Relaxed structures from a DFT study of these cases:
- rutile TiO2 with 1 Sc for Ti and 1 Sb for Ti in 16 formula units; lowest arrangement found, stress-free
- anatase TiO2 with 1 Sc for Ti and 1 Sb for Ti in 16 formula units; lowest arrangement found, stress-free
- α-PbO2-type TiO2 with 1 Sc for Ti and 1 Sb for Ti in 16 formula units; lowest arrangement found, stress-free

They can include metastable forms, forms that only their symmetry keeps from distorting, and reference structures, such as a clean host or a free molecule. Many lattices were held, and may come from another functional. Learned potentials proposed many of the starting structures, and made any amorphous part.

A crystal, started in the rutile structure (ScTi14SbO32), loosely relaxed in PBEsol with the lattice free:
{"group": "Fmm2", "cell": {"a": 13.04, "b": 13.047, "c": 11.889}, "sites": [["O", "8c", 0, 0.1507, 0.4994], ["O", "8c", 0, 0.1531, 0.2489], ["O", "8c", 0, 0.1532, 0.7488], ["O", "8c", 0, 0.1585, 0.9989], ["O", "8d", 0.0983, 0, 0.3754], ["O", "8d", 0.0994, 0, 0.62], ["O", "8d", 0.1001, 0, 0.1351], ["O", "8d", 0.1012, 0, 0.8685], ["O", "16e", 0.1524, 0.2482, 0.3744], ["O", "16e", 0.1524, 0.25, 0.6241], ["O", "16e", 0.2476, 0.0975, 0.9995], ["O", "16e", 0.249, 0.0981, 0.7495], ["Sb", "4a", 0, 0, 0.7452], ["Sc", "4a", 0, 0, 0.0028], ["Ti", "4a", 0, 0, 0.2474], ["Ti", "4a", 0, 0, 0.4892], ["Ti", "8b", 0.25, 0.25, 0.0056], ["Ti", "8b", 0.25, 0.25, 0.2557], ["Ti", "8c", 0, 0.2458, 0.3795], ["Ti", "8c", 0, 0.2471, 0.1257], ["Ti", "8d", 0.2481, 0, 0.8803], ["Ti", "8d", 0.2483, 0, 0.1312]]}

A crystal, started in the rutile structure (ScTi14SbO32), loosely relaxed in PBEsol with the lattice free:
{"group": "Cm", "cell": {"a": 11.885, "b": 13.087, "c": 8.809, "beta": 132.4}, "sites": [["O", "2a", 0.0207, 0.5, 0.7994], ["O", "2a", 0.0284, 0, 0.7952], ["O", "2a", 0.2162, 0.5, 0.1922], ["O", "2a", 0.2329, 0, 0.1996], ["O", "2a", 0.2634, 0.5, 0.7983], ["O", "2a", 0.2731, 0, 0.7999], ["O", "2a", 0.4615, 0.5, 0.1993], ["O", "2a", 0.4692, 0, 0.1915], ["O", "4b", 0.0237, 0.2518, 0.3032], ["O", "4b", 0.2176, 0.2492, 0.6906], ["O", "4b", 0.2421, 0.097, 0.4911], ["O", "4b", 0.2438, 0.1526, 0.9951], ["O", "4b", 0.2458, 0.3474, 0.9979], ["O", "4b", 0.2496, 0.4017, 0.5011], ["O", "4b", 0.2734, 0.2511, 0.3028], ["O", "4b", 0.4669, 0.2491, 0.6905], ["O", "4b", 0.4941, 0.1505, 0.995], ["O", "4b", 0.4941, 0.0997, 0.4983], ["O", "4b", 0.4957, 0.4022, 0.4968], ["O", "4b", 0.4968, 0.3416, 0.9989], ["Sb", "2a", 0.1192, 0.5, 0.4957], ["Sc", "2a", 0.498, 0.5, 0.0003], ["Ti", "2a", 0.1181, 0, 0.4907], ["Ti", "2a", 0.2429, 0, 0.9892], ["Ti", "2a", 0.2442, 0.5, 0.0004], ["Ti", "2a", 0.3577, 0, 0.4864], ["Ti", "2a", 0.3822, 0.5, 0.5002], ["Ti", "2a", 0.4946, 0, 0.9881], ["Ti", "4b", 0.0009, 0.2511, 0.4973], ["Ti", "4b", 0.1265, 0.2502, 0.9965], ["Ti", "4b", 0.2505, 0.2519, 0.4961], ["Ti", "4b", 0.3771, 0.2487, 0.9965]]}

A crystal, started in the rutile structure (32 O, 1 Sb, 1 Sc and 14 Ti atoms), loosely relaxed in PBEsol with the lattice free:
48
Lattice="4.6103 4.6082 5.9444 4.6105 4.6079 -5.9443 -4.6155 4.6131 -5.9442" pbc="T T T"
O 0.86 8.28 -10.505
Ti 2.17 6.96 -7.383
O 0.862 8.279 -7.316
O 1.338 6.004 -5.935
O 3.152 7.828 -5.944
Ti 4.564 9.234 -5.83
O 3.629 5.554 -4.568
O 0.837 3.692 -4.477
O -0.954 5.53 -4.476
Ti 2.318 6.921 -4.464
O 0.851 8.322 -4.44
O 5.453 8.333 -4.445
O 3.651 10.105 -4.443
O -1.488 3.222 -2.966
O 3.083 3.154 -2.962
Sb -0.056 4.613 -2.964
Sc 4.547 4.615 -2.961
O 1.375 6.002 -2.966
O 6.023 6.064 -2.962
O 3.168 7.799 -2.967
Ti 4.58 9.245 -2.961
O 5.935 10.637 -2.967
O 0.836 3.694 -1.451
O -0.953 5.528 -1.453
Ti 2.329 6.908 -1.455
O 0.848 8.325 -1.497
O 5.452 8.333 -1.486
O 3.652 10.105 -1.488
Ti 2.229 2.316 -1.428
O 3.628 5.555 -1.365
Ti 6.877 6.898 -1.427
Ti 4.566 9.236 -0.095
O 1.36 1.409 0.01
O 3.14 3.199 -0.003
O 1.338 6.006 0.004
O 5.968 6.017 -0.003
O 3.151 7.83 0.014
O 7.749 7.806 0.01
Ti 9.153 9.226 -0.043
Ti 4.543 4.618 0.087
Ti 2.271 2.3 1.548
O 3.643 5.507 1.505
Ti 2.18 6.949 1.461
Ti 6.836 6.916 1.548
O 3.162 3.208 2.976
Ti 4.555 4.607 3.003
O 5.946 6.01 2.976
O 3.646 5.505 4.447

A crystal, started in the rutile structure (ScTi14SbO32), relaxed in PBEsol with the lattice free:
{"group": "Fmm2", "cell": {"a": 13.041, "b": 13.054, "c": 11.894}, "sites": [["O", "8c", 0, 0.1518, 0.1258], ["O", "8c", 0, 0.153, 0.3756], ["O", "8c", 0, 0.1532, 0.8758], ["O", "8c", 0, 0.1585, 0.6256], ["O", "8d", 0.099, 0, 0.9995], ["O", "8d", 0.0994, 0, 0.2516], ["O", "8d", 0.1001, 0, 0.4916], ["O", "8d", 0.1005, 0, 0.7597], ["O", "16e", 0.1525, 0.2499, 0.2505], ["O", "16e", 0.1525, 0.2499, 0.0008], ["O", "16e", 0.2484, 0.0974, 0.6253], ["O", "16e", 0.25, 0.0983, 0.8753], ["Sb", "4a", 0, 0, 0.1255], ["Sc", "4a", 0, 0, 0.6254], ["Ti", "4a", 0, 0, 0.3816], ["Ti", "4a", 0, 0, 0.8692], ["Ti", "8b", 0.25, 0.25, 0.1188], ["Ti", "8b", 0.25, 0.25, 0.3688], ["Ti", "8c", 0, 0.2473, 0.7507], ["Ti", "8c", 0, 0.2474, 0.4975], ["Ti", "8d", 0.2491, 0, 0.7426], ["Ti", "8d", 0.2494, 0, 0.4914]]}

A crystal, started in the rutile structure (ScTi14SbO32), relaxed in r2SCAN+rVV10 with the lattice free:
{"group": "Fmm2", "cell": {"a": 13.013, "b": 13.024, "c": 11.92}, "sites": [["O", "8c", 0, 0.1512, 0.1247], ["O", "8c", 0, 0.1529, 0.3748], ["O", "8c", 0, 0.1529, 0.8746], ["O", "8c", 0, 0.1587, 0.6247], ["O", "8d", 0.0989, 0, 0.9993], ["O", "8d", 0.099, 0, 0.2499], ["O", "8d", 0.1003, 0, 0.4906], ["O", "8d", 0.1004, 0, 0.7588], ["O", "16e", 0.1525, 0.2496, 0.2496], ["O", "16e", 0.1525, 0.2496, 0.9998], ["O", "16e", 0.2482, 0.0973, 0.6245], ["O", "16e", 0.25, 0.0981, 0.8745], ["Sb", "4a", 0, 0, 0.1246], ["Sc", "4a", 0, 0, 0.6246], ["Ti", "4a", 0, 0, 0.3801], ["Ti", "4a", 0, 0, 0.8691], ["Ti", "8b", 0.25, 0.25, 0.123], ["Ti", "8b", 0.25, 0.25, 0.373], ["Ti", "8c", 0, 0.2476, 0.7509], ["Ti", "8c", 0, 0.2476, 0.498], ["Ti", "8d", 0.2488, 0, 0.7464], ["Ti", "8d", 0.2489, 0, 0.4951]]}

A crystal, started in the rutile structure (ScTi14SbO32), relaxed in LDA with the lattice free:
{"group": "Fmmm", "cell": {"a": 11.798, "b": 12.927, "c": 12.928}, "sites": [["O", "8i", 0, 0, 0.1581], ["O", "8i", 0, 0, 0.3481], ["O", "16j", 0.25, 0.25, 0.0982], ["O", "16m", 0, 0.2488, 0.0973], ["O", "16n", 0.2495, 0, 0.3473], ["O", "16o", 0.1262, 0.0994, 0.5], ["O", "16o", 0.1338, 0.1005, 0], ["O", "32p", 0.1248, 0.1524, 0.25], ["Sb", "4b", 0, 0, 0.5], ["Sc", "4a", 0, 0, 0], ["Ti", "8c", 0, 0.25, 0.25], ["Ti", "8f", 0.25, 0.25, 0.25], ["Ti", "8g", 0.2442, 0, 0], ["Ti", "16n", 0.1266, 0, 0.2472], ["Ti", "16o", 0.1256, 0.249, 0]]}

A crystal, started in the columbite structure (32 O, 1 Sb, 1 Sc and 14 Ti atoms), loosely relaxed in PBEsol with the lattice free:
48
Lattice="4.5589 5.5223 0.0121 4.5714 -5.5327 0.012 -0.026 -0.0001 -9.8248" pbc="T T T"
O 3.293 -3.449 -9.435
O 3.482 -0.689 -9.432
O 8.075 -0.653 -9.42
O 3.279 2.091 -9.428
Ti 6.79 -1.762 -8.671
Ti 4.5 -4.587 -8.607
Ti 2.246 -1.821 -8.561
Ti 4.545 0.963 -8.633
O 5.619 -0.629 -7.87
O 5.738 -3.397 -7.751
O 1.004 -0.654 -7.757
O 5.741 2.081 -7.769
O 3.208 -2.199 -7.023
O 3.475 0.628 -7.016
O 8.057 0.626 -6.953
O 3.302 3.417 -6.985
Ti 6.838 1.789 -6.154
Sc 4.548 -0.966 -6.135
Sb 2.282 1.88 -6.124
Ti 4.574 4.569 -6.113
O 1.022 0.608 -5.295
O 5.616 0.675 -5.256
O 5.778 3.418 -5.296
O 5.872 -2.191 -5.19
O 3.327 -3.41 -4.524
O 8.094 -0.658 -4.478
O 3.369 2.096 -4.466
O 3.464 -0.626 -4.407
Ti 2.276 -1.799 -3.698
Ti 4.605 0.922 -3.656
Ti 4.543 -4.536 -3.639
Ti 6.882 -1.768 -3.582
O 5.81 -3.446 -2.817
O 1.029 -0.663 -2.841
O 5.602 -0.671 -2.826
O 5.799 2.084 -2.827
O 3.315 -2.126 -2.054
O 3.524 0.631 -2.011
O 8.076 0.641 -2.047
O 3.334 3.39 -2.029
Ti 4.505 -0.993 -1.21
Ti 2.291 1.761 -1.221
Ti 6.829 1.779 -1.222
Ti 4.614 4.539 -1.221
O 5.794 -2.127 -0.4
O 1.035 0.635 -0.389
O 5.597 0.646 -0.415
O 5.791 3.389 -0.394

A crystal, started in the columbite structure (32 O, 1 Sb, 1 Sc and 14 Ti atoms), loosely relaxed in PBEsol with the lattice free:
48
Lattice="4.5656 5.5188 -0.0088 4.5682 -5.521 -0.0082 0.0184 0.0005 -9.8288" pbc="T T T"
O 8.249 -0.554 -9.46
O 3.369 -3.386 -9.379
O 3.566 -0.642 -9.407
O 3.416 2.113 -9.381
Ti 2.324 -1.773 -8.579
Ti 4.593 -4.525 -8.55
Sc 6.924 -1.731 -8.485
Ti 4.652 0.948 -8.512
O 5.834 -3.422 -7.687
O 1.093 -0.652 -7.715
O 5.543 -0.555 -7.651
O 5.849 2.135 -7.728
O 8.106 0.649 -6.964
O 3.348 -2.096 -6.93
O 3.527 0.675 -6.905
O 3.423 3.393 -6.795
Ti 4.538 -0.933 -6.105
Ti 2.311 1.813 -6.092
Ti 6.895 1.813 -6.11
Ti 4.65 4.562 -6.111
O 5.825 -2.065 -5.269
O 1.071 0.683 -5.258
O 5.651 0.699 -5.258
O 5.863 3.435 -5.256
O 3.365 -3.389 -4.487
O 3.55 -0.614 -4.457
O 8.135 -0.609 -4.481
O 3.347 2.138 -4.433
Ti 4.571 -4.548 -3.675
Ti 6.851 -1.707 -3.733
Ti 4.611 1.021 -3.686
Ti 2.314 -1.753 -3.623
O 5.829 -3.378 -2.865
O 1.095 -0.61 -2.815
O 5.641 -0.624 -2.818
O 5.85 2.128 -2.807
O 3.359 -2.087 -2.016
O 3.579 0.651 -2.033
O 8.13 0.69 -2.043
O 3.368 3.447 -2.043
Ti 4.566 -0.93 -1.206
Ti 6.877 1.792 -1.192
Sb 2.332 1.92 -1.202
Ti 4.632 4.616 -1.165
O 5.799 -2.11 -0.414
O 5.852 3.423 -0.372
O 1.108 0.654 -0.349
O 5.668 0.654 -0.325

A crystal, started in the columbite structure (ScTi14SbO32), loosely relaxed in PBEsol with the lattice free:
{"group": "C2", "cell": {"a": 9.13, "b": 11.048, "c": 9.834, "beta": 90.25}, "sites": [["O", "4c", 0.1128, 0.9408, 0.665], ["O", "4c", 0.1129, 0.9415, 0.1659], ["O", "4c", 0.1135, 0.0587, 0.915], ["O", "4c", 0.1137, 0.5587, 0.4165], ["O", "4c", 0.1143, 0.0584, 0.4148], ["O", "4c", 0.1176, 0.5627, 0.9134], ["O", "4c", 0.1178, 0.4399, 0.6678], ["O", "4c", 0.1181, 0.4451, 0.1766], ["O", "4c", 0.1324, 0.6913, 0.1662], ["O", "4c", 0.133, 0.1925, 0.1628], ["O", "4c", 0.134, 0.8072, 0.4167], ["O", "4c", 0.1352, 0.8113, 0.9151], ["O", "4c", 0.1364, 0.3053, 0.4143], ["O", "4c", 0.1365, 0.189, 0.6628], ["O", "4c", 0.138, 0.69, 0.6652], ["O", "4c", 0.1463, 0.3024, 0.9092], ["Sb", "2b", 0, 0.4197, 0.5], ["Sc", "2a", 0, 0.4126, 0], ["Ti", "2a", 0, 0.9131, 0], ["Ti", "2b", 0, 0.91, 0.5], ["Ti", "4c", 0.0003, 0.0884, 0.7477], ["Ti", "4c", 0.0053, 0.5909, 0.758], ["Ti", "4c", 0.243, 0.1652, 0.9977], ["Ti", "4c", 0.2436, 0.8341, 0.2475], ["Ti", "4c", 0.2484, 0.1636, 0.4978], ["Ti", "4c", 0.2486, 0.8402, 0.7533]]}

A crystal, started in the columbite structure (ScTi14SbO32), loosely relaxed in PBEsol with the lattice free:
{"group": "C2", "cell": {"a": 9.127, "b": 11.048, "c": 9.838, "beta": 90.3}, "sites": [["O", "4c", 0.1124, 0.9427, 0.418], ["O", "4c", 0.1131, 0.5598, 0.6642], ["O", "4c", 0.1146, 0.4431, 0.9136], ["O", "4c", 0.1147, 0.5596, 0.17], ["O", "4c", 0.1151, 0.4426, 0.4154], ["O", "4c", 0.1153, 0.0627, 0.6641], ["O", "4c", 0.1173, 0.9402, 0.9122], ["O", "4c", 0.1181, 0.0579, 0.1768], ["O", "4c", 0.1314, 0.8123, 0.1653], ["O", "4c", 0.1344, 0.6947, 0.4179], ["O", "4c", 0.1344, 0.3089, 0.164], ["O", "4c", 0.1353, 0.1927, 0.4158], ["O", "4c", 0.136, 0.6945, 0.9136], ["O", "4c", 0.1363, 0.8123, 0.6646], ["O", "4c", 0.1376, 0.3115, 0.6628], ["O", "4c", 0.1458, 0.1997, 0.9079], ["Sb", "2a", 0, 0.58, 0], ["Sc", "2a", 0, 0.0894, 0], ["Ti", "2b", 0, 0.0901, 0.5], ["Ti", "2b", 0, 0.5916, 0.5], ["Ti", "4c", 0.0012, 0.9155, 0.7518], ["Ti", "4c", 0.004, 0.4088, 0.2589], ["Ti", "4c", 0.2422, 0.8392, 0.501], ["Ti", "4c", 0.246, 0.1679, 0.7486], ["Ti", "4c", 0.2471, 0.835, 0.0011], ["Ti", "4c", 0.2485, 0.1618, 0.2545]]}

A crystal, started in the columbite structure (ScTi14SbO32), loosely relaxed in PBEsol with the lattice free:
{"group": "C2", "cell": {"a": 9.127, "b": 11.041, "c": 9.838, "beta": 90.21}, "sites": [["O", "4c", 0.1119, 0.5581, 0.1657], ["O", "4c", 0.1133, 0.9419, 0.4189], ["O", "4c", 0.114, 0.4421, 0.4124], ["O", "4c", 0.1145, 0.0613, 0.6649], ["O", "4c", 0.1156, 0.4418, 0.9168], ["O", "4c", 0.1162, 0.559, 0.6681], ["O", "4c", 0.1164, 0.9375, 0.9107], ["O", "4c", 0.1187, 0.0564, 0.1762], ["O", "4c", 0.1311, 0.8109, 0.1666], ["O", "4c", 0.1341, 0.3065, 0.1626], ["O", "4c", 0.135, 0.1923, 0.4154], ["O", "4c", 0.1352, 0.6957, 0.4152], ["O", "4c", 0.1357, 0.6906, 0.9159], ["O", "4c", 0.1369, 0.8107, 0.6632], ["O", "4c", 0.1374, 0.3114, 0.6647], ["O", "4c", 0.1459, 0.1977, 0.9091], ["Sb", "2b", 0, 0.5796, 0.5], ["Sc", "2a", 0, 0.0864, 0], ["Ti", "2a", 0, 0.5893, 0], ["Ti", "2b", 0, 0.0904, 0.5], ["Ti", "4c", 0.0023, 0.9144, 0.7472], ["Ti", "4c", 0.0037, 0.4079, 0.7594], ["Ti", "4c", 0.2437, 0.8354, 0.0043], ["Ti", "4c", 0.2448, 0.1652, 0.2485], ["Ti", "4c", 0.2459, 0.8371, 0.4985], ["Ti", "4c", 0.2498, 0.162, 0.7537]]}

A crystal, started in the columbite structure (32 O, 1 Sb, 1 Sc and 14 Ti atoms), relaxed in PBEsol with the lattice free:
48
Lattice="4.564 5.5237 0.0089 4.5626 -5.5226 0.0141 -0.0249 0.0047 -9.8373" pbc="T T T"
O 3.293 -3.414 -9.433
O 8.05 -0.652 -9.414
O 3.507 -0.639 -9.447
O 3.286 2.136 -9.447
Ti 4.525 -4.544 -8.587
Ti 2.233 -1.802 -8.576
Ti 6.85 -1.822 -8.588
Sb 4.542 0.887 -8.581
O 1.072 -0.596 -7.882
O 5.737 -3.411 -7.752
O 5.579 -0.631 -7.732
O 5.762 2.178 -7.715
O 3.3 -2.082 -6.956
O 8.045 0.705 -6.987
O 3.21 3.352 -7.038
O 3.479 0.651 -6.923
Ti 6.844 1.795 -6.051
Ti 2.22 1.854 -6.145
Sc 4.556 4.573 -6.148
Ti 4.516 -1.007 -6.038
O 5.796 -2.099 -5.276
O 5.591 0.644 -5.289
O 1.054 0.696 -5.266
O 5.885 3.349 -5.225
O 3.353 -3.428 -4.485
O 3.515 -0.642 -4.483
O 3.331 2.139 -4.515
O 8.043 -0.615 -4.395
Ti 4.571 -4.574 -3.659
Ti 2.234 -1.814 -3.674
Ti 4.55 0.999 -3.664
Ti 6.894 -1.795 -3.646
O 5.802 -3.425 -2.823
O 1.039 -0.666 -2.83
O 5.603 -0.65 -2.836
O 5.806 2.099 -2.822
O 3.524 0.649 -2.055
O 3.328 -2.133 -2.033
O 8.091 0.658 -2.005
O 3.329 3.419 -2.044
Ti 4.6 -1.02 -1.288
Ti 2.25 1.769 -1.254
Ti 6.901 1.816 -1.217
Ti 4.569 4.546 -1.188
O 5.8 -2.123 -0.397
O 5.627 0.648 -0.399
O 1.03 0.659 -0.42
O 5.803 3.416 -0.368

A crystal, started in the columbite structure (32 O, 1 Sb, 1 Sc and 14 Ti atoms), loosely relaxed in r2SCAN+rVV10 with the lattice free:
48
Lattice="4.5595 5.5224 0.0086 4.5595 -5.5224 0.0133 -0.0236 0.0042 -9.8464" pbc="T T T"
O 3.506 -0.631 -9.451
O 3.292 2.13 -9.453
O 3.295 -3.41 -9.443
O 8.043 -0.653 -9.425
Ti 4.522 -4.545 -8.596
Ti 2.232 -1.8 -8.585
Ti 6.843 -1.823 -8.597
Sb 4.539 0.887 -8.59
O 1.077 -0.597 -7.885
O 5.73 -3.409 -7.76
O 5.575 -0.624 -7.746
O 5.749 2.173 -7.726
O 3.301 -2.086 -6.963
O 8.034 0.698 -6.997
O 3.208 3.348 -7.048
O 3.478 0.65 -6.941
Ti 2.221 1.848 -6.15
Sc 4.552 4.566 -6.151
Ti 6.84 1.794 -6.062
Ti 4.516 -1.005 -6.049
O 5.789 -2.103 -5.282
O 5.59 0.64 -5.294
O 1.059 0.691 -5.269
O 5.877 3.342 -5.226
O 3.356 -3.423 -4.493
O 3.511 -0.639 -4.491
O 3.334 2.144 -4.524
O 8.031 -0.611 -4.4
Ti 4.568 -4.572 -3.663
Ti 2.236 -1.813 -3.678
Ti 4.547 0.998 -3.67
Ti 6.886 -1.792 -3.649
O 5.796 -3.421 -2.825
O 1.043 -0.662 -2.832
O 5.601 -0.647 -2.835
O 5.799 2.101 -2.823
O 3.518 0.646 -2.059
O 3.33 -2.136 -2.036
O 8.081 0.653 -2.009
O 3.329 3.413 -2.046
Ti 4.593 -1.019 -1.285
Ti 2.249 1.769 -1.254
Ti 6.892 1.811 -1.217
Ti 4.565 4.544 -1.191
O 5.791 -2.127 -0.396
O 5.621 0.648 -0.389
O 1.034 0.655 -0.417
O 5.797 3.412 -0.369

A crystal, started in the columbite structure (32 O, 1 Sb, 1 Sc and 14 Ti atoms), loosely relaxed in LDA with the lattice free:
48
Lattice="4.5283 5.4708 0.0097 4.5263 -5.4691 0.0149 -0.0265 0.0046 -9.7659" pbc="T T T"
O 3.264 -3.376 -9.363
O 3.478 -0.634 -9.378
O 3.258 2.118 -9.378
O 7.984 -0.64 -9.343
Ti 4.49 -4.508 -8.525
Ti 2.218 -1.792 -8.515
Ti 6.789 -1.807 -8.524
Sb 4.503 0.88 -8.517
O 1.062 -0.585 -7.827
O 5.692 -3.372 -7.696
O 5.533 -0.626 -7.672
O 5.715 2.158 -7.656
O 3.191 3.315 -6.987
O 3.271 -2.067 -6.903
O 3.45 0.639 -6.87
O 7.98 0.695 -6.935
Ti 2.201 1.838 -6.1
Sc 4.521 4.529 -6.104
Ti 4.479 -0.992 -5.993
Ti 6.792 1.783 -6.006
O 5.544 0.634 -5.252
O 5.75 -2.081 -5.236
O 1.045 0.685 -5.227
O 5.833 3.315 -5.187
O 3.303 2.119 -4.482
O 3.325 -3.387 -4.449
O 3.484 -0.631 -4.446
O 7.98 -0.604 -4.363
Ti 4.532 -4.539 -3.631
Ti 2.218 -1.801 -3.646
Ti 6.837 -1.786 -3.62
Ti 4.516 0.983 -3.638
O 5.756 -3.386 -2.805
O 1.03 -0.655 -2.807
O 5.559 -0.637 -2.82
O 5.76 2.082 -2.8
O 3.3 -2.112 -2.019
O 3.499 0.64 -2.035
O 8.028 0.649 -1.988
O 3.302 3.383 -2.027
Ti 4.561 -1.002 -1.28
Ti 2.233 1.762 -1.247
Ti 6.842 1.804 -1.205
Ti 4.531 4.51 -1.178
O 5.756 -2.103 -0.393
O 5.582 0.639 -0.395
O 1.021 0.651 -0.418
O 5.757 3.378 -0.364
